DFT results

formula	space group	case	method	remark	result	measured
orthorhombic AlGa$_{2}$N$_{2}$P	Imm2	under biaxial strain of +0.5% in the (010) plane	r2SCAN meta-GGA	-	calculated smallest direct gap 0.694 eV	-
tetragonal Bi$_{3}$Ag$_{4}$SbO$_{4}$S$_{4}$	I4mm	-	vdW-DF-cx	-	calculated smallest direct gap 0.744 eV	-
monoclinic Ca$_{3}$Sr$_{2}$BaO$_{6}$	C2	-	GGA-PBEsol	-	calculated smallest direct gap 2.677 eV	-
trigonal HfLi$_{2}$Br$_{6}$	P-31m	-	RS-DDH	-	calculated smallest direct gap 5.222 eV	-
monoclinic SnGa$_{2}$GeO$_{7}$	Cm	same cell size and shape as In$_{2}$SnGeO$_{7}$	HSE06 hybrid DFT	-	calculated smallest direct gap 2.755 eV	-
AuHg2GaTe4	I-4	-	r2SCANh	doubtful: the run may have ended in a false, metastable or unconverged electronic or spin state	calculated smallest direct gap 0.172 eV	-
orthorhombic Pb$_{3}$S$_{2}$Te	Immm	-	B3PW91	-	calculated smallest direct gap 1.098 eV	-
brownmillerite In$_{2}$Sr$_{2}$O$_{5}$	Ima2	under biaxial strain of -0.8% in the (100) plane	PBE0	-	calculated smallest direct gap 2.986 eV	-
monoclinic BiSr$_{2}$SbO$_{4}$BrCl	Pm	at 2 gigapascals	HSE12s	-	calculated smallest direct gap 4.830 eV	-
trigonal PbCaTeO$_{6}$	P312	same cell size and shape as SrPbTeO$_{6}$	DD-PBE0	-	calculated smallest direct gap 3.971 eV	-
rhombohedral Hf$_{4}$Y$_{3}$LaO$_{14}$	R-3m	under biaxial strain of -1.5% in the (0001) plane	HSE06 hybrid DFT	-	calculated smallest direct gap 5.197 eV; mean in-plane stress, positive in tension -5.763 GPa	-
Ge4SeTe3	Pmc21	-	HSE03	-	calculated smallest direct gap 0.703 eV	-
AgCuInGaSe4	I-4	+2% biaxial strain in the (100) plane	r2SCAN meta-GGA	-	calculated smallest direct gap 0.289 eV	-
monoclinic Ca$_{4}$Mg$_{2}$As$_{2}$BiSb	Cm	uniaxial strain ∥ [001]: +1%	PBE0	-	calculated smallest direct gap 2.242 eV	-
K6AsBi	P-6m2	-0.5% biaxial strain in the (10-10) plane	r2SCAN meta-GGA	-	calculated smallest direct gap 0.492 eV	-
zinc blende SiC	-	-	HSE06 hybrid DFT	-	calculated smallest direct gap 5.758 eV	smallest direct gap 6.0 eV (3C, 298 K)
trigonal AuLaSeSO$_{8}$	P3m1	-	TPSSh	-	calculated smallest direct gap 2.647 eV	-
orthorhombic WV$_{2}$O$_{8}$	Cmm2	under biaxial strain of +1% in the (001) plane	GGA-PBEsol	doubtful: two programs disagree under PBEsol	calculated smallest direct gap 1.294 eV	-
Si3TeO8	C2	-	GGA-PBEsol	-	calculated smallest direct gap 4.138 eV	-
tetragonal GaFeO$_{4}$	I4$_{1}$md	under biaxial strain of -1.6% in the (001) plane	HSE12s	-	calculated smallest direct gap 0.927 eV; largest spin moment on one atom 3.070 μB	-
monoclinic Li$_{2}$SiSe$_{3}$	Cc	-	GGA-PBEsol	-	calculated smallest direct gap 2.554 eV	-
hexagonal YbRbSe$_{2}$	P6$_{3}$/mmc	-	HSE06 hybrid DFT	4f levels left out	calculated smallest direct gap 3.624 eV; hole mass (harmonic mean over directions) 0.498 m_e	-
InGeS3	C2/m	at 1.5 GPa	HSE06+D3(BJ)	-	calculated smallest direct gap 1.774 eV	-
monoclinic C$_{5}$H$_{13}$Cl$_{3}$N$_{2}$Mg	P2$_{1}$	-	r2SCAN+D3(BJ)	-	calculated smallest direct gap 6.291 eV	-